DFT results

W<sub>2</sub>C (space group P-31m), iron impurity atoms dissolved, rich limits from the elemental reference phases or the onset of spontaneous vacancy formation, neglecting secondary compound phases; PBEsol on r²SCAN geometries (remark: the same calculation in r2SCAN missed its lab check); Q (V_W mechanism, equilibrium, W-rich, from the most stable site): 4.36 eV; activation energy for W-vacancy-mediated diffusion at equilibrium under C-rich conditions, referenced to the most stable site: 4.25 eV